Computed values

At the HSE level, Sr2PbSnO6 (010) (space group No. 14) (5.9 Å film) shows an average nearest-neighbor distance ⟨dNN⟩ of 2.095 Å, a vertical distance between the film's topmost and bottommost nuclei of 5.032 Å and a closest atom–atom distance of 1.939 Å. According to rVV10, a two-dimensional (2D) nanosheet of VSn2PtS8 (space group No. 8) (2 layers) has a cleaving energy of 0.4 J m⁻². At the DFT-LDA level, the (110) surface of Ca5Mg4Y (space group P4/mmm) (10.9 Å film) (remark: doubtful) shows a density of states N(E) averaged over approximately EF ± 0.2 eV of 1.123 states/eV per atom. According to DFT-LDA, In3GaTe2Se2 (space group No. 6) (remark: doubtful: the result may owe much to the strain of another method's geometry) has a computed smallest valence-to-conduction band gap at the same k-point of 0.201 eV. According to MEAM (force field), FePt2 (space group No. 141) has an average volume per atom of 14 Å³ per atom. At the HSE12s level, a substitutional Al impurity at the Ga site (Al_Ga) in Ca2InGaN2 (space group No. 99) (1 in 4) shows a density of states N(E) averaged over approximately EF ± 0.4 eV of 0.093 states/eV per atom. According to HSE, the (001) surface of TiVO4 (space group C2/m) (6.2 Å film) has a largest local spin magnetic moment μ_spin of 0.755 Bohr magnetons. At the GGA-PBEsol level, NbCo5Al4 (space group No. 123) shows a density of states N(E) averaged over approximately EF ± 0.4 eV of 0.505 states/eV per atom. According to GGA-PBEsol, kesterite Cu2ZnGeS4 has a median energy of optical transitions of 4.330 eV. According to HSE, Sn3Ge2 (space group No. 74) has a density of states N(E) averaged over approximately EF ± 0.4 eV of 0.065 states/eV per atom. According to r²SCAN, the (11-20) surface of TiCoAl2 (space group R-3m) (6.9 Å film) has an average nearest-neighbor distance ⟨dNN⟩ of 2.511 Å, a vertical distance between the film's topmost and bottommost nuclei of 5.697 Å and a closest atom–atom distance of 2.259 Å. At the r²SCAN level, a substitutional Hf impurity at the La site (Hf_La) in rhombohedral LaCuO3 (1 in 8) shows a density of states N(E) averaged over approximately EF ± 0.4 eV of 0.277 states/eV per atom. At the GGA-PBEsol level, a substitutional Mn impurity at the Co site (Mn_Co) in La5Co2Sn (space group No. 69) (1 in 8) shows a substitution energy E_sub of 0.9 eV. At the r2SCAN0 level, IrSbTe (space group Pca21) shows a computed Eg of 2.0 eV. At the HSE level, In3GaAs4 (space group Amm2) shows a mass per unit volume of 5.190 g cm⁻³, an average nearest-neighbor distance ⟨dNN⟩ of 2.560 Å, a unit-cell edge length a of 4.245 Å, a length of lattice vector b of 10.48 Å, a length of lattice vector c of 10.27 Å and an average distance from In to its 4 nearest neighbors of 2.637 Å. At the HSE level, W2SO5 (space group P4mm) shows a formation energy per atom of -1.8 eV/atom. According to SCAN, BaAlSiH (space group No. 156) has a median energy of optical transitions of 3.119 eV. According to TM, a neutral O vacancy (V_O) (4-fold site) in SrPtO3 (space group No. 63) (30-atom cell, from the pure elements) (remark: doubtful: it includes the strain energy of another functional's geometry) has an E_f of 2.8 eV. According to GGA-PBEsol, Er substituting for Ag in L12 Pt3Ag (space group Pm-3m) (1 in 8) has a density of states N(E) averaged over approximately EF ± 0.4 eV of 0.963 states/eV per atom, a spin polarisation in the vicinity of the Fermi level of -11.71 %, a net μ_spin per cell of 3.121 Bohr magnetons and a largest local spin magnetic moment μ_spin of 2.779 Bohr magnetons. According to DD-RSH-CAM, CdZn5Te6 (space group No. 156) has a computed widest gap in the density of states around EF of 2.188 eV and a computed E_gap (HOMO-LUMO) of 2.188 eV. According to r²SCAN, Mg3SiTe (space group Pm-3m) has a unit-cell edge length a of 5.018 Å, a mass per unit volume of 3.004 g cm⁻³, an average nearest-neighbor distance ⟨dNN⟩ of 2.717 Å and an average distance from Si to its 6 nearest neighbors of 2.509 Å. At the GGA-PBEsol level, ThCr2Si2-type TbIr2Si2 (100) (6.1 Å film) shows a surface energy γ of 2.3 J m⁻². According to PET-OMat-S (machine-learned potential), a neutral Hf-on-vanadium antisite (Hf_V) (4-fold site) in HfV6P4 (space group No. 187) (33-atom cell, from the pure elements) has an E_f of 1.1 eV. At the r2SCAN+SOC level, a substitutional Lu impurity at the Ta site (Lu_Ta) in TaMoN (space group No. 129) (1 in 8) shows a density of states N(E) averaged over approximately EF ± 0.4 eV of 0.247 states/eV per atom. At the r²SCAN level, TiCoAl4 (010) (space group No. 38) (7.8 Å film) shows a work function φ of 4.3 eV. At the GGA-PBEsol level, a two-dimensional (2D) nanosheet of GaAl3N3Sb (remark: doubtful) shows a work function φ of 4.6 eV. At the PBEsol+D3(BJ) level, Ba substituting for Rb (site 1 of 2) in RbCl (space group R3m) (1 in 14) (remark: doubtful) shows a net μ_spin per cell of 0.360 Bohr magnetons and a largest local spin magnetic moment μ_spin of 0.004 Bohr magnetons. At the r²SCAN level, HfPdNi (110) (space group No. 107) (6.9 Å film) shows an average nearest-neighbor distance ⟨dNN⟩ of 2.604 Å, a vertical distance between the film's topmost and bottommost nuclei of 4.609 Å and a closest atom–atom distance of 2.510 Å. At the r²SCAN level, a neutral Pd vacancy (13-fold site) in Y2Pd6B (space group P4/mmm) (36-atom cell, from the pure elements) shows an E_f of 2.0 eV. According to PET-OMat-S (machine-learned potential), a substitutional In impurity at the Sn site (In_Sn) in Zr6AuSn (space group No. 200) (1 in 4) has a substitution energy E_sub of 0.6 eV. At the r²SCAN level, Sr2Pt3ZnGe4 (space group No. 115) shows a formation energy per atom of -0.8 eV/atom. At the r²SCAN level, a substitutional Zn impurity at the Cu site (Zn_Cu) in CuAu-ordered CuAlS2 (1 in 16) (remark: doubtful) shows a substitution energy E_sub of 1.3 eV.